Formula  System  Theory  Remark  Result
the aqueous cleavage of the Si-O bond of SiF-O at a bridgehead of the cage Si(OSiH2O)3SiH (a cluster model of SiO2) by HF  3 further explicit waters, etchant at 1 mol/L, associative path  ωB97M-V/C-PCM//B3LYP-D4  this method missed its lab check; in ωB97M-V/SMD it lies below a neighboring minimum, so is no barrier from that side  Gibbs energy of the second transition state relative to the separated reactants (H transfer, 25 °C) 44.3 kJ/mol
the aqueous cleavage of the Si-O bond of SiH(GeH3)2-OH (a cluster model of SiGe) by F⁻  3 further explicit waters, etchant at 1 mol/L, associative path  ωB97M-V/SMD//B3LYP-D4  this method missed its lab check; in ωB97M-V/SMD it lies below a neighboring minimum, so is no barrier from that side  Gibbs energy of the second transition state relative to the separated reactants (Si-O breaks and 2 H transfers, 25 °C) 86.0 kJ/mol
HF2⁻ attack on the Si–N bond of Si(SiH3)3–NHSiH3 (SiRN cluster model) in water  3 further explicit waters, etchant at 1 mol/L, associative path  ωB97M-V/C-PCM//B3LYP-D4  this method missed its lab check; no saddle was found, so a constrained structure stands in for it  Gibbs energy of the second transition state relative to the separated reactants (Si-N breaks, 25 °C) 24.2 kJ/mol
aqueous cleavage of the Si-Ge bond of SiH2-Ge on an edge of a ten-atom cage cut from silicon and capped with H, as on a (100) face, with Si elsewhere (a cluster model of SiGe) by HF  3 further explicit waters, etchant at 1 mol/L, associative path  r2SCAN-D4/SMD//B3LYP-D4  this method missed its lab check; no saddle was found, so a constrained structure stands in for it  Gibbs energy of the second transition state relative to the separated reactants (Si-Ge breaks, 25 °C) 95.4 kJ/mol
H3PO4-mediated splitting of the Sn–O bond in the SnF3-OSi(OH)3 cluster model of tin silicate in aqueous media  3 further explicit waters, etchant at 1 mol/L, a path on which the metal first binds the new group  r2SCAN-D4/SMD//B3LYP-D4  this method missed its lab check; in ωB97M-V/SMD it lies below a neighboring minimum, so is no barrier from that side; includes the metal's uptake of water; the metal may hold too few waters; forms with a further bridge, which can be much lower, were left out  Gibbs energy of the second transition state relative to the separated reactants (H transfer, 25 °C) -134.5 kJ/mol
oxidation of Si(OH)2F-CH3 (a cluster model of low-k organosilicate glass, OSG) at the Si-C bond by H2O2 in the presence of F⁻ in water  3 further explicit waters, etchant at 1 mol/L, its parts already together, multistep oxidation  ωB97M-V/SMD//B3LYP-D4  this method missed its lab check; probably too high, as this functional overestimates saddles with a long O-O bond  Gibbs energy of the second transition state relative to the separated reactants (C-O forms, Si-C breaks, O-O breaks and H transfer, 25 °C) 143.2 kJ/mol
aqueous cleavage of the Si-O bond of Si((CH2)3NH2)(OH)2-OSiH3 (a cluster model of a low-k film or a silane's monolayer) by acid hydrolysis with H3O⁺  3 further explicit waters, etchant at 1 mol/L, associative path  LC-ωPBE-D3(BJ)/SMD//B3LYP-D4  this method missed its lab check; in ωB97M-V/SMD it lies below a neighboring minimum, so is no barrier from that side  Gibbs energy of the second transition state relative to the separated reactants (H transfer, 25 °C) 54.6 kJ/mol; Gibbs energy of the third transition state relative to the separated reactants (Si-O breaks and H transfer, 25 °C) 48.6 kJ/mol
wet-etch step in which HF2⁻(aq) breaks the Si-Si bond of Si(SiH3)(SnH3)(OH)-SiH3 (cluster model of SiGeSn)  3 further explicit waters, etchant at 1 mol/L, associative path  PBE0-D3(BJ)/SMD//B3LYP-D4  this method missed its lab check; no saddle was found, so a constrained structure stands in for it  Gibbs energy of the second transition state relative to the separated reactants (Si-Si breaks, 25 °C) 73.9 kJ/mol
HCl-mediated splitting of the Hf–O bond in the HfF3-OSi(OH)3 cluster model of hafnium silicate in aqueous media  3 further explicit waters, etchant at 1 mol/L, its parts already together, a path on which the metal first binds the new group  ωB97M-V/C-PCM//B3LYP-D4  this method missed its lab check; in ωB97M-V/SMD it lies below a neighboring minimum, so is no barrier from that side; includes the metal's uptake of water; the metal may hold too few waters; forms with a further bridge, which can be much lower, were left out  Gibbs energy of the second transition state relative to the separated reactants (H transfer, 25 °C) -105.4 kJ/mol
Si-H bond scission in SiF3-H by OH⁻ with N(CH3)4⁺ in water  3 further explicit waters, etchant at 1 mol/L, its parts already together, associative path  ωB97M-V/C-PCM//B3LYP-D4  this method missed its lab check; in ωB97M-V/SMD it lies below a neighboring minimum, so is no barrier from that side  Gibbs energy of the second transition state relative to the separated reactants (Si-O forms, 25 °C) -57.7 kJ/mol
reaction SiH2(SiH3)-SiH3 + OH⁻ (Si-Si cleavage, aqueous, Si cluster model)  no further explicit waters, etchant at 1 mol/L, associative path  DLPNO-CCSD(T)/CBS//B3LYP-D4 plus ωB97M-V/SMD solvation  this method missed its lab check; no saddle was found, so a constrained structure stands in for it; with so few waters the separated reactants lie too high, so the etchant seems too reactive  Gibbs energy of the second transition state relative to the separated reactants (Si-Si breaks, 25 °C) 3.4 kJ/mol
attack of HF2⁻ on Si(OH)3-OSi(CH3)3 (a cluster representing a silylated oxide or low-κ dielectric film) that breaks the Si–O bond in water  3 further explicit waters, etchant at 1 mol/L, associative path  LC-ωPBE-D3(BJ)/SMD//B3LYP-D4  this method missed its lab check; in ωB97M-V/SMD it lies below a neighboring minimum, so is no barrier from that side  Gibbs energy of the second transition state relative to the separated reactants (Si-O breaks, 25 °C) 46.4 kJ/mol
hydrolytic cleavage of the indium–arsenic bond of the InAs model compound In(OH)2(H2O)-AsH2 by H2O in an aqueous medium  no further explicit waters, etchant at 1 mol/L, hydrolysis  DLPNO-CCSD(T)/CBS//B3LYP-D4 plus ωB97M-V/SMD solvation  this method missed its lab check; in ωB97M-V/SMD it lies below a neighboring minimum, so is no barrier from that side; includes the metal's uptake of water; the metal may hold too few waters  Gibbs energy of the second transition state relative to the separated reactants (In-As breaks, 25 °C) 67.4 kJ/mol
aqueous-phase acidic hydrolysis of the silicon–nitrogen bond by H3O⁺ in silicon nitride modeled as the Si(NH2)2(OH)-NHSiH3 cluster  4 further explicit waters, etchant at 1 mol/L, associative path  ωB97M-V/SMD//B3LYP-D4  this method missed its lab check; in ωB97M-V/SMD it lies below a neighboring minimum, so is no barrier from that side  Gibbs energy of the second transition state relative to the separated reactants (H transfer, 25 °C) -15.3 kJ/mol; Gibbs energy of the third transition state relative to the separated reactants (2 H transfers, 25 °C) -9.9 kJ/mol
OH⁻-induced splitting of In(OH)2(H2O)-PH2 (InP model cluster) at its In–P bond under aqueous conditions  no further explicit waters, etchant at 1 mol/L, hydrolysis  ωB97M-V/SMD//B3LYP-D4  this method missed its lab check; in ωB97M-V/SMD it lies below a neighboring minimum, so is no barrier from that side; includes the metal's uptake of water; the metal may hold too few waters; with so few waters the separated reactants lie too high, so the etchant seems too reactive  Gibbs energy of the second transition state relative to the separated reactants (H transfer, 25 °C) 18.7 kJ/mol
Si-Si oxidation in the Si(OH)3-SiH2OH silicon cluster model by H2O2(aq)  3 further explicit waters, etchant at 1 mol/L, multistep oxidation  LC-ωPBE-D3(BJ)/SMD//B3LYP-D4  this method missed its lab check; in ωB97M-V/SMD it lies below a neighboring minimum, so is no barrier from that side  Gibbs energy of the second transition state relative to the separated reactants (H transfer, 25 °C) 62.8 kJ/mol
aqueous acid hydrolysis (H3O⁺) of the Si-O bond joining Si(CH2CH2CF3)(CH3)2 and OSiH3 in a silylated-oxide or low-k-film cluster model  3 further explicit waters, etchant at 1 mol/L, associative path  ωB97M-V/C-PCM//B3LYP-D4  this method missed its lab check; in ωB97M-V/SMD it lies below a neighboring minimum, so is no barrier from that side; probably too high, as the hydronium must stay beside the bond  Gibbs energy of the second transition state relative to the separated reactants (Si-O breaks, 25 °C) 99.9 kJ/mol
the aqueous cleavage of the Si-O bond of Si(OH)3-OH by HF2⁻  6 further explicit waters, etchant at 1 mol/L, associative path  ωB97M-V/C-PCM//B3LYP-D4  this method missed its lab check; in ωB97M-V/SMD it lies below a neighboring minimum, so is no barrier from that side  Gibbs energy of the second transition state relative to the separated reactants (H transfer, 25 °C) 37.0 kJ/mol
acid hydrolysis of the Ge–Si bond in the SiGe cluster model Ge(OH)3-SiH3 by aqueous H3O⁺  3 further explicit waters, etchant at 1 mol/L, dissociative path  PBE0-D3(BJ)/SMD//B3LYP-D4  this method missed its lab check; no saddle was found, so a constrained structure stands in for it; probably too high, as the hydronium must stay beside the bond  Gibbs energy of the second transition state relative to the separated reactants (Ge-O forms and H transfer, 25 °C) 183.1 kJ/mol
the aqueous cleavage of the Si-N bond of SiF2-NH in the ring SiF2NH(SiH2NH)3 (a cluster model of silicon nitride) by OH⁻  3 further explicit waters, etchant at 1 mol/L, associative path  LC-ωPBE-D3(BJ)/SMD//B3LYP-D4  this method missed its lab check; in ωB97M-V/SMD it lies below a neighboring minimum, so is no barrier from that side  Gibbs energy of the second transition state relative to the separated reactants (2 H transfers, 25 °C) 29.7 kJ/mol; Gibbs energy of the third transition state relative to the separated reactants (H transfer, 25 °C) 7.5 kJ/mol
reaction of HF with Ge(OH)3–OSiH3 (model compound for oxidized SiGe) that cleaves the Ge–O linkage in aqueous solution  2 further explicit waters, etchant at 1 mol/L, associative path  r2SCAN-D4/SMD//B3LYP-D4  this method missed its lab check; in ωB97M-V/SMD it lies below a neighboring minimum, so is no barrier from that side  Gibbs energy of the second transition state relative to the separated reactants (H transfer, 25 °C) 8.7 kJ/mol
the aqueous cleavage of the Si-O bond of Si(OH)2F-OH by HF with HCl  3 further explicit waters, etchant at 1 mol/L, its parts already together, associative path  r2SCAN-D4/SMD//B3LYP-D4  this method missed its lab check; in ωB97M-V/SMD it lies below a neighboring minimum, so is no barrier from that side  Gibbs energy of the second transition state relative to the separated reactants (H transfer, 25 °C) 16.8 kJ/mol
Si–N bond-breaking reaction of the SiCN model cluster Si(CH3)2(NH2)-NHSiH3 with HF and HCl in water  3 further explicit waters, etchant at 1 mol/L, its parts already together, associative path  r2SCAN-D4/SMD//B3LYP-D4  this method missed its lab check; in ωB97M-V/SMD it lies below a neighboring minimum, so is no barrier from that side  Gibbs energy of the second transition state relative to the separated reactants (H transfer, 25 °C) -42.8 kJ/mol
H3PO4 attack on a Ga(OH)2(H2O)-PH2 cluster representing GaP with Ga–P bond rupture in aqueous medium  3 further explicit waters, etchant at 1 mol/L, a path on which the metal first binds the new group  LC-ωPBE-D3(BJ)/SMD//B3LYP-D4  this method missed its lab check; includes the metal's uptake of water; the metal may hold too few waters  Gibbs energy of the second transition state relative to the separated reactants (H transfer, 25 °C) 16.5 kJ/mol
AcOH-assisted H₂O cleavage of the Si-N bond of Si(OH)3-N(SiH3)2 in water (Si₃N₄ cluster model)  3 further explicit waters, etchant at 1 mol/L, associative path  ωB97M-V/SMD//B3LYP-D4  this method missed its lab check; in ωB97M-V/SMD it lies below a neighboring minimum, so is no barrier from that side  Gibbs energy of the second transition state relative to the separated reactants (Si-N breaks and H transfer, 25 °C) 47.4 kJ/mol
cleavage of the Si–O bond of Si(OH)F2-OH by F⁻ in water  3 further explicit waters, etchant at 1 mol/L, associative path  LC-ωPBE-D3(BJ)/SMD//B3LYP-D4  this method missed its lab check; in ωB97M-V/SMD it lies below a neighboring minimum, so is no barrier from that side  Gibbs energy of the second transition state relative to the separated reactants (2 H transfers, 25 °C) 66.8 kJ/mol; Gibbs energy of the third transition state relative to the separated reactants (Si-O breaks and H transfer, 25 °C) 70.8 kJ/mol
cleavage of the Ti–O bond of Ti(OH)3–OSi(OH)3, a molecular model of titanium silicate, by HF together with H3O⁺ in water  3 further explicit waters, etchant at 1 mol/L, its parts already together, a path on which the metal first binds the new group  ωB97M-V/SMD//B3LYP-D4  this method missed its lab check; a structure keeps a stray imaginary mode; includes the metal's uptake of water; the metal may hold too few waters; forms with a further bridge, which can be much lower, were left out  Gibbs energy of the second transition state relative to the separated reactants (H transfer, 25 °C) -42.6 kJ/mol
H3PO4 attack on a Sn(OH)-OSnOH cluster representing SnO with Sn–O bond rupture in aqueous medium  3 further explicit waters, etchant at 1 mol/L, a path on which the metal first binds the new group  PBE0-D3(BJ)/SMD//B3LYP-D4  this method missed its lab check; no saddle was found, so a constrained structure stands in for it; includes the metal's uptake of water; the metal may hold too few waters; forms with a further bridge, which can be much lower, were left out  Gibbs energy of the second transition state relative to the separated reactants (Sn-O breaks, 25 °C) -96.9 kJ/mol
the aqueous cleavage of the Si-Br bond of SiH3-Br by HF2⁻  3 further explicit waters, etchant at 1 mol/L, associative path  LC-ωPBE-D3(BJ)/SMD//B3LYP-D4  this method missed its lab check; no saddle was found, so a constrained structure stands in for it  Gibbs energy of the second transition state relative to the separated reactants (Si-Br breaks, 25 °C) -14.8 kJ/mol
the aqueous cleavage of the Si-Si bond of Si(SiH3)F2-SiH3 (a cluster model of silicon) by OH⁻  6 further explicit waters, etchant at 1 mol/L, associative path  r2SCAN-D4/SMD//B3LYP-D4  this method missed its lab check; the vibrations don't confirm a saddle  Gibbs energy of the second transition state relative to the separated reactants (Si-Si breaks, 25 °C) -9.8 kJ/mol
SiGe etching by aqueous HF2⁻ plus NH4⁺ (cluster SiH(GeH3)2-GeH3, Si-Ge bond broken)  3 further explicit waters, etchant at 1 mol/L, its parts already together, associative path  LC-ωPBE-D3(BJ)/SMD//B3LYP-D4  this method missed its lab check; no saddle was found, so a constrained structure stands in for it; in ωB97M-V/SMD it lies below a neighboring minimum, so is no barrier from that side  Gibbs energy of the second transition state relative to the separated reactants (Si-Ge breaks and H transfer, 25 °C) 107.1 kJ/mol
Si-O bond of Si(OH)3-OC(O)CH3 (model cluster of deposited SiO2) cleaved in water by H3PO4  3 further explicit waters, etchant at 1 mol/L, associative path  ωB97M-V/C-PCM//B3LYP-D4  this method missed its lab check; in ωB97M-V/SMD it lies below a neighboring minimum, so is no barrier from that side  Gibbs energy of the second transition state relative to the separated reactants (Si-O breaks and 2 H transfers, 25 °C) 17.1 kJ/mol